NbMoSe4, neutral vacancy on the selenium sublattice (VSe) (next to 2 Mo and 1 Nb) in a sheet, 36-atom supercell
functional: optB88-vdW
workfunction: 5.4 eV

HfTiSi (space group P-62m, No. 189), (10-10) surface plane, 12.0 Å thick film
functional: r²SCAN+SOC
workfunction: 3.9 eV

BaAg2BSe4 (space group I-42m, No. 121), (100) surface plane, 6.8 Å thick film
functional: HSE06
workfunction: 5.4 eV

MgGa5 (space group C2/m, No. 12), (110) surface plane, 11.0 Å thick film
functional: PBEsol
workfunction: 4.2 eV

Ti2Nb2C3N (space group R-3m, No. 166), (11-20) surface plane, 4.6 Å thick film
functional: r²SCAN+SOC
workfunction: 3.8 eV

palladium phosphide sulfide (PdPS) (space group P213, No. 198), (001) surface plane, 8.7 Å thick film
functional: r²SCAN
workfunction: 5.3 eV

TaRuRhGa (space group I-4m2, No. 119), (100) surface plane, 10.3 Å thick film
functional: r²SCAN
workfunction: 4.6 eV

CaMn2NP, (100) film, about 7 Å thick (on the ordered crystal's own axes), with Fe for the outermost Mn
functional: HSE06
remark: doubtful
workfunction: 3.5 eV

Zr5Fe4Rh (space group P4/mmm), (101) surface, 6.2 Å film
functional: r²SCAN
workfunction: 3.7 eV

BaCaZn (space group I4mm, No. 107), (110) surface plane, 13.6 Å thick film
functional: LDA
workfunction: 1.6 eV

NbRuRhAl, slab model of the (110) surface, about 8 Å thick, with copper in place of the outermost aluminum
functional: PBEsol
workfunction: 4.6 eV

CsCuF3 (space group P4/mbm, No. 127), (101) surface plane, 11.7 Å thick film
functional: SOGGA
remark: doubtful
workfunction: 5.4 eV

Hf2PdGe2 (space group P4/mbm, No. 127), (100) surface plane, 9.8 Å thick film
functional: r²SCAN
workfunction: 3.6 eV

AgAl (space group Pmmn, No. 59), (001) surface plane, 18.9 Å thick film
functional: r²SCAN
workfunction: 4.0 eV

ScInO (space group R-3m, No. 166), (10-11) surface plane, 11.8 Å thick film
functional: HSE06
workfunction: 3.4 eV

iron hemiboride (Fe2B) (space group I4/mcm, No. 140), (100) surface plane, 7.5 Å thick film
functional: PBEsol
workfunction: 3.8 eV
lab value: Fe2B (I4/mcm): work function 3.3 eV